[GGA-PBEsol] Ti (Fm3̄m, #225): mass density = 4.774 g cm⁻³, average nearest-neighbour interatomic distance = 2.866 angstrom, unit-cell edge length a = 4.053 angstrom, average Ti-site bond length (12 nearest neighbors) = 2.866 angstrom [experiment: Ti (fcc, Fm-3m): a = 4.02 Å (film, nanostructure, nanocrystalline, initial growth stage, ion-beam sputtered); Ti (phase not stated): density 4.51 g/cm³ (one of several solid forms)]
[GGA-PBEsol] TaTiCN (R3m, #160): mass density = 10.36 g cm⁻³, average nearest-neighbour interatomic distance = 2.149 angstrom, unit-cell edge length a = 3.064 angstrom, lattice constant c = 15.06 angstrom, average Ta-site bond length (6 nearest neighbors) = 2.184 angstrom